- Pb2O3 (P2/m): r2SCAN meta-GGA net magnetic moment 0.0 μB/atom
- Sr2La2Sc2GeSiO12 (R3), (10-11) surface: r2SCAN meta-GGA surface energy 1.3 J/m2
- Zn4Li13N7 (R3m): r2SCAN meta-GGA calculated band gap 1.1 eV
- Bi4MgS7 (P-3m1): r2SCAN+rVV10 shear modulus 22 GPa, Young's modulus 56 GPa